1. β-Si3N4(0001) with 6.0 NH2 and 6.0 NH per nm², band of the C-H stretch of CH bonded to two C and Ru (5 modes per cell) at the reacting site after the step N-H* + RuCp2 → N-Ru(C5H5)* + CpH, 1.5 nm² cell: HSE06-D3(BJ) (remark: such values missed their lab check in r2SCAN+rVV10; the product may have lower forms) harmonic freq. (intensity-weighted avg.) 3237 1/cm
2. hydroxylated α-Al2O3(0001), with 15.3 bridging OH per nm², band of the Al-O stretch of O bonded to two Al and Ru (mixed with the bend of CH bonded to two C and Ru; one mode per cell) at the reacting site after the step O-H* + Ru(EtCp)2 → O-Ru(EtCp)* + EtCpH, 1.4 nm² cell: rev-vdW-DF2 (remark: such values missed their lab check in r2SCAN+rVV10; the product may have lower forms) vibrational frequency in the harmonic approximation 753 1/cm
3. hydroxylated α-cristobalite SiO2(101) (single silanols, 4.9 OH/nm²), band of the bend of OH bonded to Si (mixed with the Si-O stretch of OH bonded to Si; motion of the slab's own bonds; the higher in wavenumber of 2 such; 4 modes per cell) at the reacting site before the step O-SiMe3* + WF6 → O-WF5* + SiMe3F (earlier: SiMe3(NMe2) binds at O-H and loses NMe2 as HNMe2), lateral cell size 1.6 nm²: GGA-PBEsol (remark: such values missed their lab check in r2SCAN+rVV10) harmonic freq. (intensity-weighted avg.) 989 1/cm
4. hafnon (hafnium orthosilicate), La–P defect pair (La_Hf–P_Si), charge 0, C2v symmetry, local vibrational mode: the only one: RPBE at r2SCAN's lattice (remark: its lab check passed, but had no case like this; may lie within the host's longitudinal optical band) vibrational frequency in the harmonic approximation 1128 1/cm
5. bare ruthenium (0001) substrate, band of the symmetric C-H stretch of CH3 bonded to O (one mode per cell) at the reacting site before the step OMe* → H2C=O* + H* (earlier: OMe is adsorbed alone), lateral cell size 1.0 nm²: rev-vdW-DF2 (remark: such values missed their lab check in r2SCAN+rVV10) vibrational frequency in the harmonic approximation 2923 1/cm
6. gallium(III) nitride, B–N defect pair (B_Ga–N_i), charge 0, Cs symmetry, local vibrational mode: the 3rd highest of 10: PBEsol at r2SCAN's lattice vibrational frequency in the harmonic approximation 786 1/cm
7. HfO2(-111) (monoclinic, clean surface), band of the antisymmetric C-H stretch of CH3 bonded to N (the 2nd highest in wavenumber of 3 such; 2 modes per cell) at the reacting site after the step SiMe2(NMe2)2 → SiMe2(NMe2)* + NMe2*, lateral cell size 1.3 nm²: GGA-PBEsol (remark: such values missed their lab check in r2SCAN+rVV10; the product may have lower forms) harmonic freq. (intensity-weighted avg.) 2987 1/cm
8. a-InGaZnO4 with 6.9 surface OH sites per nm², band of the Si-H stretch of SiH2 bonded to two O (the lower in wavenumber of 2 such; one mode per cell) at the reacting site after the step O-H* + O-SiH3* → (O)2SiH2* + H2 (earlier: SiH3(NiPr2) binds at O-H and loses NiPr2 as HNiPr2), lateral cell size 1.2 nm²: GGA-PBEsol (remark: such values missed their lab check in r2SCAN+rVV10; one small patch, and a learned potential made the glass; the product may have lower forms) vibrational frequency in the harmonic approximation 2038 1/cm
9. bare molybdenum (110) substrate, band of the antisymmetric deformation of CH3 bonded to three Mo (mixed with the umbrella of CH3 bonded to three Mo; the lower in wavenumber of 2 such; one mode per cell) at the reacting site after the step InMe3 → InMe2* + Me*, lateral cell size 1.1 nm²: r2SCAN+rVV10 (remark: such values missed their lab check in r2SCAN+rVV10; the product may have lower forms) vibrational frequency in the harmonic approximation 1282 1/cm, harmonic band position after H → D exchange 943 1/cm
10. zincblende Si0.5Ge0.5, C–vacancy defect pair (C_Si–v_Si), an ordered alloy, charge +1, Cs symmetry, local vibrational mode: the 3rd highest of 3: PBEsol at r2SCAN's lattice (remark: the cell may be too small; may depend on the cell's size and k-points) vibrational frequency in the harmonic approximation 482 1/cm
11. otherwise H-terminated Si(001)-2×1, band of the umbrella of GeH3 bonded to Ge (one mode per cell) at the reacting site after the step Ge2H6(g) → Ge2H5* + H* (at the two atoms of one dimer (bare Si and bare Ge)), lateral cell size 2.4 nm²: r2SCAN+rVV10 (remark: the product may have lower forms) vibrational frequency in the harmonic approximation 785 1/cm, harmonic band position after H → D exchange 562 1/cm
12. 4H-silicon carbide, Al–B defect pair (Al_Si–B_C), 4H polytype, charge +4, C3v symmetry, local vibrational mode: the highest of 2, mostly of atoms other than the defect's B, 2-fold degenerate, in a phonon gap: RPBE at r2SCAN's lattice (remark: its lab check passed, but had no case like this) vibrational frequency in the harmonic approximation 686 1/cm